Simulation summary

| formula | symmetry | system | theory | remark | result |
|---|---|---|---|---|---|
| ZnAu2(CN)8·8H2O | P-1, triclinic | positive charge carriers (holes) | HSE06+SOC | The holes are so heavy that they may hop rather than move in bands, which the calculation assumes | thermopower at 300 K for a doping level of 1e+18 cm⁻³ 715 μV/K; thermopower at 300 K for a doping level of 1e+19 cm⁻³ 517 μV/K; thermopower at 300 K for a doping level of 1e+20 cm⁻³ 317 μV/K; thermopower at 300 K for a doping level of 1e+21 cm⁻³ 98 μV/K |
| LaTa3O9 | C2/m, monoclinic | conduction-band electrons | r2SCAN+SOC | - | thermopower at 300 K for a doping level of 1e+18 cm⁻³ -508 μV/K; thermopower at 300 K for a doping level of 1e+19 cm⁻³ -313 μV/K; thermopower at 300 K for a doping level of 1e+20 cm⁻³ -144 μV/K; thermopower at 300 K for a doping level of 1e+21 cm⁻³ -25 μV/K |
| ordered CaSe0.5S0.5 | R-3m, rhombohedral | conduction-band electrons | r2SCAN+SOC | - | thermopower at 300 K for a doping level of 1e+18 cm⁻³ -500 μV/K; thermopower at 300 K for a doping level of 1e+19 cm⁻³ -304 μV/K; thermopower at 300 K for a doping level of 1e+20 cm⁻³ -128 μV/K; thermopower at 300 K for a doping level of 1e+21 cm⁻³ -33 μV/K |
| Ba3SrTa2O9 | P-3m1 | electrons | r2SCAN+SOC | - | thermopower at 300 K for a doping level of 1e+18 cm⁻³ -534 μV/K; thermopower at 300 K for a doping level of 1e+19 cm⁻³ -343 μV/K; thermopower at 300 K for a doping level of 1e+20 cm⁻³ -194 μV/K; thermopower at 300 K for a doping level of 1e+21 cm⁻³ -88 μV/K |
| LaHfTaO6 | P-31c, trigonal | positive charge carriers (holes) | r2SCAN+SOC | - | thermopower at 300 K for a doping level of 1e+18 cm⁻³ 699 μV/K; thermopower at 300 K for a doping level of 1e+19 cm⁻³ 501 μV/K; thermopower at 300 K for a doping level of 1e+20 cm⁻³ 305 μV/K; thermopower at 300 K for a doping level of 1e+21 cm⁻³ 121 μV/K |
| SrB2O4 | P21/c, monoclinic | positive charge carriers (holes) | HSE06+SOC | The holes are so heavy that they may hop rather than move in bands, which the calculation assumes | thermopower at 300 K for a doping level of 1e+18 cm⁻³ 779 μV/K; thermopower at 300 K for a doping level of 1e+19 cm⁻³ 581 μV/K; thermopower at 300 K for a doping level of 1e+20 cm⁻³ 383 μV/K; thermopower at 300 K for a doping level of 1e+21 cm⁻³ 190 μV/K |
| K2CuAs | Cmcm, orthorhombic | conduction-band electrons | r2SCAN+SOC | - | thermopower at 300 K for a doping level of 1e+18 cm⁻³ -406 μV/K; thermopower at 300 K for a doping level of 1e+19 cm⁻³ -216 μV/K; thermopower at 300 K for a doping level of 1e+20 cm⁻³ -73 μV/K; thermopower at 300 K for a doping level of 1e+21 cm⁻³ -35 μV/K |
| BaGa(BO3)F2 | P63/m | electrons | HSE06+SOC | - | thermopower at 300 K for a doping level of 1e+18 cm⁻³ -399 μV/K; thermopower at 300 K for a doping level of 1e+19 cm⁻³ -208 μV/K; thermopower at 300 K for a doping level of 1e+20 cm⁻³ -64 μV/K |
| ordered In0.25Al0.75N | Cm, monoclinic | positive charge carriers (holes) | r2SCAN+SOC | - | thermopower at 300 K for a doping level of 1e+18 cm⁻³ 638 μV/K; thermopower at 300 K for a doping level of 1e+19 cm⁻³ 440 μV/K; thermopower at 300 K for a doping level of 1e+20 cm⁻³ 243 μV/K; thermopower at 300 K for a doping level of 1e+21 cm⁻³ 69 μV/K |
| SrCuScSe3 | P21/m, monoclinic | conduction-band electrons | r2SCAN+SOC | The undoped crystal's own electrons and holes change the coefficient by 10 μV/K or more up to 10¹⁸ per cm³ at 600 K and up to 10¹⁹ at 900 K, and the second set's often at heavier doping and lower temperature too. Those values hang on the gap, and on giving electrons and holes the same relaxation time. r2SCAN usually makes a gap too narrow. HSE06 gives these bands a gap of 1.27 eV | thermopower at 300 K for a doping level of 1e+18 cm⁻³ -505 μV/K; thermopower at 300 K for a doping level of 1e+19 cm⁻³ -308 μV/K; thermopower at 300 K for a doping level of 1e+20 cm⁻³ -118 μV/K; thermopower at 300 K for a doping level of 1e+21 cm⁻³ -17 μV/K |
| CsAlH4 | Pnma | holes | HSE06+SOC | The holes are so heavy that they may hop rather than move in bands, which the calculation assumes | thermopower at 300 K for a doping level of 1e+18 cm⁻³ 776 μV/K; thermopower at 300 K for a doping level of 1e+19 cm⁻³ 578 μV/K; thermopower at 300 K for a doping level of 1e+20 cm⁻³ 380 μV/K; thermopower at 300 K for a doping level of 1e+21 cm⁻³ 184 μV/K |
| K2Sn2S5 | C2/c, monoclinic | positive charge carriers (holes) | HSE06+SOC | - | thermopower at 300 K for a doping level of 1e+18 cm⁻³ 591 μV/K; thermopower at 300 K for a doping level of 1e+19 cm⁻³ 393 μV/K; thermopower at 300 K for a doping level of 1e+20 cm⁻³ 203 μV/K; thermopower at 300 K for a doping level of 1e+21 cm⁻³ 71 μV/K |